According to r²SCAN+rVV10, Cs2Au2SnS4 (Fddd) (at 300 K) has a κ_lat of 0.71 W/m-K, a kL (no isotope scattering) of 0.72 W/m-K, a lattice thermal conductivity including grain-boundary scattering (100 nm grains) of 0.59 W/m-K, a lattice component of thermal diffusivity of 0.54 mm²/s, a ρc_v of 1.31 MJ/(m³ K) and an anharmonic linewidth/frequency (heat-capacity-weighted, %) of 2.6.
According to r2SCAN meta-GGA, orthorhombic Lu3TaO7 (C2221) has a C44 of 104 GPa, a C55 of 105 GPa and a C66 of 76.7 GPa.